DFT (r2SCAN) predicts that LaHg2 (P6/mmm) has a reflectance (450 nm) of 44 %, a reflectance (550 nm) of 59 %, a reflectance (633 nm) of 67 % and a reflectance (650 nm) of 67 %.
DFT (r2SCAN) predicts that Y4ZnN3 (P63/mmc) has a reflectance (450 nm) of 26 %, a reflectance (550 nm) of 22 %, a reflectance (633 nm) of 22 % and a reflectance (650 nm) of 25 %.
r²SCAN+rVV10 predicts that TiTeSe (P2/m) has a reflectance (450 nm) of 33 %, a reflectance (550 nm) of 34 %, a reflectance (633 nm) of 39 % and a reflectance (650 nm) of 40 %.
DFT (r2SCAN) predicts that Sr2Pd6AlAs (R-3m) has a reflectance (450 nm) of 49 %, a reflectance (550 nm) of 51 %, a reflectance (633 nm) of 51 % and a reflectance (650 nm) of 52 %.
DFT (r2SCAN) predicts that ScHfRuGa (P4mm) has a reflectance (450 nm) of 53 %, a reflectance (550 nm) of 54 %, a reflectance (633 nm) of 56 % and a reflectance (650 nm) of 58 %.
DFT (r2SCAN) predicts that Ni5Zn4In (P4/mmm) has a reflectance (450 nm) of 32 %, a reflectance (550 nm) of 51 %, a reflectance (633 nm) of 57 % and a reflectance (650 nm) of 58 %.
DFT (r2SCAN) predicts that Pd7AgGe2 (I4/mmm) has a reflectance (450 nm) of 49 %, a reflectance (550 nm) of 54 %, a reflectance (633 nm) of 61 % and a reflectance (650 nm) of 62 %.
DFT (r2SCAN) predicts that Sr3InAlSn2 (Imm2) has a reflectance (450 nm) of 49 %, a reflectance (550 nm) of 47 %, a reflectance (633 nm) of 43 % and a reflectance (650 nm) of 43 %.
DFT (r2SCAN) predicts that SrCo3Ge2 (P6_3/mmc) has a reflectance (450 nm) of 43 %, a reflectance (550 nm) of 45 %, a reflectance (633 nm) of 55 % and a reflectance (650 nm) of 55 %.
DFT (r2SCAN) predicts that CaLaPd5As2 (P4/mmm) has a reflectance (450 nm) of 48 %, a reflectance (550 nm) of 53 %, a reflectance (633 nm) of 54 % and a reflectance (650 nm) of 55 %.
DFT (r2SCAN) gives MgCo6Ge6 (P6/mmm) a reflectance (450 nm) of 40 %, a reflectance (550 nm) of 46 %, a reflectance (633 nm) of 45 % and a reflectance (650 nm) of 47 %.
DFT (r2SCAN) gives Ca2Zn2Ga (C2/m) a reflectance (450 nm) of 51 %, a reflectance (550 nm) of 59 %, a reflectance (633 nm) of 62 % and a reflectance (650 nm) of 61 %.
r²SCAN+rVV10 predicts that Au2BiSb3 (R-3) has a reflectance (450 nm) of 65 %, a reflectance (550 nm) of 64 %, a reflectance (633 nm) of 65 % and a reflectance (650 nm) of 65 %.
DFT (r2SCAN) predicts that Hf2BBi (R-3m) has a reflectance (450 nm) of 51 %, a reflectance (550 nm) of 58 %, a reflectance (633 nm) of 60 % and a reflectance (650 nm) of 60 %.
DFT (r2SCAN) gives ErCr2Si2 (I4/mmm) a reflectance (450 nm) of 40 %, a reflectance (550 nm) of 50 %, a reflectance (633 nm) of 55 % and a reflectance (650 nm) of 53 %.
DFT (r2SCAN) predicts that AgMn4S8 (F-43m) has a reflectance (450 nm) of 37 %, a reflectance (550 nm) of 34 %, a reflectance (633 nm) of 37 % and a reflectance (650 nm) of 38 %.
DFT (r2SCAN) gives Y8Rh3Pt2 (Cmmm) a reflectance (450 nm) of 37 %, a reflectance (550 nm) of 50 %, a reflectance (633 nm) of 54 % and a reflectance (650 nm) of 55 %.
DFT (r2SCAN) predicts that CaY5Rh6 (Immm) has a reflectance (450 nm) of 32 %, a reflectance (550 nm) of 44 %, a reflectance (633 nm) of 56 % and a reflectance (650 nm) of 58 %.
r²SCAN+rVV10 gives La4GaAsSe2 (P2/m) a reflectance (450 nm) of 29 %, a reflectance (550 nm) of 28 %, a reflectance (633 nm) of 27 % and a reflectance (650 nm) of 29 %.
DFT (r2SCAN) gives YCoIn4Ga (P4/mmm) a reflectance (450 nm) of 63 %, a reflectance (550 nm) of 65 %, a reflectance (633 nm) of 61 % and a reflectance (650 nm) of 60 %.
DFT (r2SCAN) gives Chevrel-phase TmMo6S8 a reflectance (450 nm) of 39 %, a reflectance (550 nm) of 47 %, a reflectance (633 nm) of 47 % and a reflectance (650 nm) of 46 %.
DFT (r2SCAN) predicts that TiMo2B2 (P4/mbm) has a reflectance (450 nm) of 51 %, a reflectance (550 nm) of 56 %, a reflectance (633 nm) of 57 % and a reflectance (650 nm) of 57 %.
DFT (r2SCAN) gives Hf4CrZn3 (P4/mmm) a reflectance (450 nm) of 51 %, a reflectance (550 nm) of 53 %, a reflectance (633 nm) of 53 % and a reflectance (650 nm) of 53 %.
DFT (r2SCAN) gives Ta3Rh4Cu (Pmma) a reflectance (450 nm) of 55 %, a reflectance (550 nm) of 58 %, a reflectance (633 nm) of 58 % and a reflectance (650 nm) of 58 %.